crystal & case & theory & remark & log10 of the equilibrium fractional coverage by the intact molecule, ignoring reactions (250 °C) \\
\hline
clean ruthenium (0001) surface & bis(ethylcyclopentadienyl)ruthenium adsorbed on a full inhibitor layer of diethyl disulfide (bound by Et2S2 → 2 C2H5S*; 2.5 per nm²), less one molecule per cell,, 1.57 nm² supercell, gas pressure 10 Pa & transition-state theory on r2SCAN+rVV10 & not checked against measurements; with estimated vibrations & -2.6 \\
amorphous Si3N4 with 4.3 NH2 and 4.3 NH per nm², carrying the product of Ru(tmm)(CO)3 → Ru(tmm)(CO)2* + CO & H2 adsorbed, 1.16 nm² supercell, gas pressure 10 Pa & transition-state theory on HSE06-D3(BJ)//r2SCAN+rVV10 & not checked against measurements; one patch of a glass that a learned potential made; the slab has a lower form & -7.7 \\
amorphous SiO$_2$ film surface with an areal OH density of 4.1/nm² & (cyclopentadienyl)tris(dimethylamido)hafnium adsorbed on a full inhibitor layer of HCOOH (bound by HCOOH + OH* → CHO2* + H2O; 4.1 per nm²), 1.45 nm² supercell, gas pressure 10 Pa & transition-state theory on rev-vdW-DF2//r2SCAN+rVV10 & not checked against measurements; one patch of a glass that a learned potential made; the slab has a lower form; with estimated vibrations & -10.5 \\
clean tungsten (110) surface & trimethylaluminium adsorbed, 1.13 nm² supercell, gas pressure 10 Pa & transition-state theory on optB88-vdW//r2SCAN+rVV10 & not checked against measurements & -0.1 \\
amorphous Al$_2$O$_3$ with no terminating surface groups & MoCl5 adsorbed, 1.11 nm² supercell, gas pressure 10 Pa & transition-state theory on r2SCAN+rVV10 & one patch of a glass that a learned potential made; the adsorbed molecule has a nearly broken bond & 0.0 \\
amorphous HfO2 with 6.7 OH per nm² & (cyclopentadienyl)tris(dimethylamido)hafnium adsorbed on a full inhibitor layer of butylphosphonic acid (bound by BuPO3H2 + OH* → PC4H10O3* + H2O; 3.3 per nm²), 1.19 nm² cell, gas at 10 Pa & transition-state theory on r2SCAN+rVV10 & not checked against measurements; one patch of a glass that a learned potential made; with estimated vibrations & -7.9 \\
clean copper (111) surface & bis(ethylcyclopentadienyl)ruthenium adsorbed on a full inhibitor layer of ethanethiol (bound by EtSH → C2H5S* + ½ H2; 6.1 per nm²), 1.48 nm² supercell, gas pressure 10 Pa & transition-state theory on rev-vdW-DF2//r2SCAN+rVV10 & not checked against measurements; with estimated vibrations & -11.4 \\